Calculated properties

| formula | symmetry | theory | theoretical band gap [eV] |
|---|---|---|---|
| TiNb2B6 | R-3m | HSE06 | 0.00 |
| orthorhombic Mg₂Co₃In | Cmmm | PBEsol+DMFT | 0.00 |